Computed values

Within DFT (PBEsol), Mg$_2$La$_3$In (#123) is found to have a volume of 30 Å³/atom.
Within hybrid DFT (HSE06), S replacing O (2-fold site) in BaFe$_2$B$_2$O$_7$ (#155) (1 out of 28) (remark: not the ground state; doubtful: it includes the strain energy of another functional's geometry) is found to have a substitution energy of 2.1 eV.
Within MACE-MPA-0 (machine-learned potential), HfV$_2$Mo$_3$Si$_3$ (#38) is found to have a ΔH$_f$ of -0.5 eV per atom.
A neutral Cu self-interstitial in Ca$_2$CuN$_2$ (#139) (supercell size: 25 atoms, reference: pure elements) was studied in DFT (LDA) (remark: doubtful: it includes the strain energy of another functional's geometry), where its defect formation energy equals 1.1 eV.
Ti$_2$GeO$_6$(001) surface (#136) (4.4 Å thick layer) was studied in HISS, where its theoretical direct gap E$_g$,dir equals 3.699 eV.
Within PBEsol+DMFT, Ir$_2$Ni$_{12}$CuAg (#65) is found to have a maximum long-time d-shell magnetic moment in the paramagnetic phase of 0.310 Bohr magnetons, a largest instantaneous d-electron local moment of 1.046 Bohr magnetons and a mass enhancement m*/m of 1.902.
A neutral vacancy on the B sublattice in MgRh$_2$PtB (#123) (supercell size: 30 atoms, reference: pure elements) was studied in SOGGA11 (remark: doubtful: it includes the strain energy of another functional's geometry), where its defect formation energy equals 0.7 eV.
Within DFT (PBEsol), a neutral Si-on-Ge antisite defect in ordered Si$_{0.5}$Sn$_{0.375}$Ge$_{0.125}$ (#215) (32-site supercell) is found to have an electronic DOS in a window of about ±0.4 eV centered on the Fermi energy of 0.037 states/eV per atom.
Cl replacing O in CaCu$_6$O$_8$ (#225) (1 out of 32) was studied in DFT (r2SCAN), where its a-axis length equals 9.217 Å, its average distance from the dopant site to its 3 nearest neighbors equals 2.179 Å and its relative change in volume per atom equals 2.265 %.
Within vdW-DF3-opt2, Ta$_2$Co (#140) is found to have an electronic DOS in a window of about ±0.4 eV centered on the Fermi energy of 0.926 states/eV per atom.
Within PET-OMat-S (machine-learned potential), Pd$_6$AuSb$_2$ (#12) is found to have a ΔH$_f$ of -0.3 eV per atom.
Ag$_2$Cr$_2$SiS$_6$ (#12) was studied in r2SCAN+rVV10 (remark: not the ground state), where its net spin moment equals 0.5 μB/atom.
Mn replacing vanadium (site 2 of 3) in ScV$_3$Ru$_4$ (#123) (1 out of 12) was studied in DFT (r2SCAN), where its a-axis length equals 4.284 Å, its length of lattice vector c equals 6.129 Å, its average distance from the dopant site to its 8 nearest neighbors equals 2.739 Å and its relative change in volume per atom equals 0.807 %.
Sc$_4$Zr$_5$(110) surface (#139) (13.5 Å thick layer) was studied in DFT (PBEsol), where its vacuum work function equals 3.3 eV.
Sb replacing Pb in Na$_2$PbI$_4$ (#65) (1 out of 4) was studied in hybrid DFT (HSE06), where its theoretical widest gap in the density of states around E$_F$ equals 2.102 eV, its theoretical energy gap between occupied and unoccupied states equals 0.024 eV, its net spin magnetisation per cell equals 1 Bohr magnetons and its highest spin magnetic moment among all atomic sites equals 0.559 Bohr magnetons.
W$_2$Mo$_4$RuIr (#47) was studied in DFT (PBEsol), where its elastic-constant Debye temperature T$_D$ equals 397.4 K.